Computed values

## LaWN3 (lanthanum tungsten nitride) [P21/m, no. 11], at the lattice parameters of YWN3
PBEsol results
remark: doubtful
static dielectric constant: 23.4

## RbHO [Cmc21, no. 36]
r²SCAN results
static dielectric constant: 8.6

## Sr2Sc2O5 [C2/m, no. 12], at the lattice parameters of Ba2Sc2O5
PBEsol results
static dielectric constant: 23.1

## SrSnSeO6 [P312], on the lattice of CaSnSeO6
r2SCAN+D3(BJ) results
static dielectric constant: 9.5

## KClF2 [R-3m, no. 166]
r²SCAN results
static dielectric constant: 6.0

## rock-salt SrO [Fm-3m]
PBEsol results
static dielectric constant: 19.2
measured: static permittivity 13.3 (cubic)

## Sr2CN2BrI [Cm, no. 8], at the lattice parameters of Ba2CN2BrI
r²SCAN results
static dielectric constant: 9.9

## BeCuGaS3 [Cm]
PBEsol results
static dielectric constant: 9.7

## Ca5Se4Te [I4/m, no. 87], -3% (001) biaxial strain, out-of-plane dimension fixed
r²SCAN results
static dielectric constant: 10.8

## BaSrO4 [Cmmm, no. 65]
LDA results
static dielectric constant: 19.1

## PoGa2S4 [I4/m, no. 87]
PBEsol results
static dielectric constant: 13.5

## Mg2Zn2CdS5 [Cm]
PBEsol results
static dielectric constant: 8.2

## SrPtSO6 [P312]
r²SCAN results
static dielectric constant: 9.6

## rock-salt barium monoselenide [Fm-3m, no. 225]
GAM results
static dielectric constant: 14.8
measured: static permittivity 10.7

## Li2SnN2 [P-3m1, no. 164]
r²SCAN results
static dielectric constant: 16.1

## AlSbO4 (aluminium antimonate) [P21/c, no. 14]
r²SCAN results
static dielectric constant: 11.0
measured: AlSbO4 (P42/mnm): static permittivity 6.3 (ceramic, at 4 GHz)

## pyroxene-type BiGaO3, -1.2% strain applied along the [001] axis
r²SCAN results
static dielectric constant: 26.9

## NaLi2Lu3S6 [C2/m, no. 12]
PBEsol results
static dielectric constant: 17.7

## Sr5MgS6 [C2/m], on the lattice of Ca5MgS6
r²SCAN results
static dielectric constant: 9.9

## MgSc2ZrO6 [R3, no. 146]
PBEsol results
static dielectric constant: 18.5

## SrPdF6 [Fm-3m], +1% biaxial strain in the (001) plane
r²SCAN results
static dielectric constant: 4.3

## SnS2 (tin(IV) sulfide) [Fd-3m, no. 227], shear strain of +5.4% between the [001] and [110] directions
r2SCAN+D3(BJ) results
static dielectric constant: 12.5
measured: unstrained SnS2 (P-3m1): static permittivity 17.8 (in the basal plane, infrared reflectivity)

## NaO [P-6m2]
r2SCAN+D3(BJ)-ATM results
static dielectric constant: 6.0

## MgCd3S3Se [P3m1, no. 156], +1.2% isotropic strain within the (0001) plane
r²SCAN results
static dielectric constant: 8.6